DFT results

* MoV3Ti2N6 [P3m1, no. 156]: GFN1-xTB (tight binding) (remark: doubtful: it relaxed to a cell whose proportions differ from the given one's by over 8%) arithmetic mean of the Voigt and Reuss shear moduli 74.32 GPa, VRH Young's modulus 198.9 GPa, C11 324.2 GPa, C12 209.7 GPa, C13 118.6 GPa, C33 319.3 GPa
* ordered Al0.75Ga0.25P [P-43m, no. 215]: PET-OMAD-S (machine-learned potential) arithmetic mean of the Voigt and Reuss shear moduli 43.19 GPa, VRH Young's modulus 110.2 GPa, C11 120.5 GPa, C12 62.41 GPa, C44 56.33 GPa, Poisson's ratio (Voigt–Reuss–Hill average) 0.276
* Sc2Se3 [R-3m, no. 166]: PET-OMat-S+D3(BJ) (machine-learned potential) arithmetic mean of the Voigt and Reuss shear moduli 23.66 GPa, VRH Young's modulus 58.99 GPa, C11 97.86 GPa, C12 25.25 GPa, C13 16.38 GPa, C33 53.94 GPa
* CoCuAg [P3m1, no. 156]: PET-OMat-S (machine-learned potential) (remark: not the ground state) arithmetic mean of the Voigt and Reuss shear moduli 44.31 GPa, VRH Young's modulus 119.3 GPa, C11 213.8 GPa, C12 107.6 GPa, C13 78.00 GPa, C33 209.1 GPa
* Mg2SnGeO6 [R3]: GGA-PBEsol arithmetic mean of the Voigt and Reuss shear moduli 99.64 GPa, VRH Young's modulus 252.2 GPa, C11 322.0 GPa, C12 122.8 GPa, C13 107.1 GPa
* ordered Mg0.2Zn0.8O [I-4m2, no. 119]: MACE-MPA-0 (machine-learned potential) arithmetic mean of the Voigt and Reuss shear moduli 43.05 GPa, VRH Young's modulus 116.0 GPa, C11 204.1 GPa, C12 68.00 GPa, C13 111.8 GPa, C33 151.5 GPa
* Al3PAsSb [Cm, no. 8]: GGA-PBE arithmetic mean of the Voigt and Reuss shear moduli 38.56 GPa, VRH Young's modulus 96.38 GPa
* CSi7 [P-43m]: MACE-MPA-0 (machine-learned potential) arithmetic mean of the Voigt and Reuss shear moduli 39.16 GPa, VRH Young's modulus 101.2 GPa, C11 112.8 GPa, C12 65.64 GPa, C44 55.04 GPa